thallium thorium telluride Tl2ThTe3 (C2/m), (001) surface plane by r2SCAN+rVV10 => ionisation energy 4.41 eV
manganese iron boride Mn2FeB2 (P4/mbm) by r²SCAN => maximum local magnetic moment 2.37 μ_B, μ_0M_s 1.71 T, absolute value of the spin polarization at EF 43 %, energetic preference for ferromagnetism over the lowest-lying alternative ordering 50 meV per magnetic atom